Task: estimate the optB88-vdW//r2SCAN+rVV10 result for Mo(CO)6 adsorbed on a full inhibitor layer of ethanol (bound by EtOH → C2H5O* + ½ H2; 6.7 per nm²) on bare TiN(100) (1.78 nm² cell) (remark: not checked against measurements; its electronic state is in doubt).
Answer: molecular adsorption energy (negative if bound) -0.44 eV

Task: estimate the optB88-vdW//r2SCAN+rVV10 result for bis(ethylcyclopentadienyl)ruthenium adsorbed on a full inhibitor layer of (dimethylamino)trimethylsilane (bound by SiMe3(NMe2) + H* → SiC3H9* + C2H7N; 2.3 per nm²), less one molecule per cell, on hydroxylated rutile SnO2(110), with 4.7 terminal OH and 4.7 bridging OH per nm² (1.29 nm² cell) (remark: not checked against measurements; sensitive to the slab's thickness).
Answer: molecular adsorption energy (negative if bound) -1.31 eV

Q: What does r2SCAN+rVV10 give for dicarbonyl(cyclopentadienyl)cobalt adsorbed on a full inhibitor layer of (dimethylamino)trimethylsilane (bound by SiMe3(NMe2) + H* → SiC3H9* + C2H7N; 2.8 per nm²), less one molecule per cell, on amorphous SiO2 with 4.1 OH/nm² (1.45 nm² cell) (remark: not checked against measurements; one patch of a glass that a learned potential made; the slab has a lower form)?
A: The molecular adsorption energy (negative if bound) is -0.64 eV.

Task: estimate the ωB97M-V//r2SCAN+rVV10 result for tetraisopropoxohafnium adsorbed on a full inhibitor layer of acetic acid (bound by AcOH + OH* → C2H3O2* + H2O; 6.7 per nm²) on amorphous HfO2 with 6.7 OH/nm² (1.19 nm² cell) (remark: not checked against measurements; crowded by its periodic images; one patch of a glass that a learned potential made).
Answer: molecular adsorption energy (negative if bound) -1.19 eV

Q: What does optB88-vdW//r2SCAN+rVV10 give for H2 adsorbed on wurtzite CoO(0001) with 5.7 bridging OH per nm² (a model of cobalt's native oxide), carrying the product of O-H* + Mo(NMe2)4 → O-Mo(NMe2)3* + HNMe2 (1.40 nm² cell) (remark: not checked against measurements; the precursor's own reaction is doubtful; the reference surface relaxed to a lower form; this method nearly closes the oxide's gap)?
A: The molecular adsorption energy (negative if bound) is -0.12 eV.

Q: What does r2SCAN+rVV10 give for bis(ethylcyclopentadienyl)ruthenium adsorbed on a full inhibitor layer of butanethiol (bound by BuSH → C4H9S* + ½ H2; 5.9 per nm²) on bare Cu(100) slab (1.01 nm² cell) (remark: not checked against measurements; crowded by its periodic images)?
A: The molecular adsorption energy (negative if bound) is -0.70 eV.

Q: What does HSE06-D3(BJ)//r2SCAN+rVV10 give for tricarbonyl(2,3-dimethylbutadiene)ruthenium adsorbed on 2×1 reconstruction of Si(100) with one NH2 and one H coadsorbed on each dimer and NH2 at the same end of every dimer in a row (1.18 nm² cell) (remark: not checked against measurements)?
A: The molecular adsorption energy (negative if bound) is -0.68 eV.

Q: What does optB88-vdW//r2SCAN+rVV10 give for MoF6 adsorbed on a full inhibitor layer of butanal (bound by butanal → C4H7O* + ½ H2; 5.9 per nm²) on bare Mo(110) slab (1.54 nm² cell) (remark: not checked against measurements; the adsorbed precursor is ionized, so this holds only at about one per cell)?
A: The molecular adsorption energy (negative if bound) is -1.57 eV.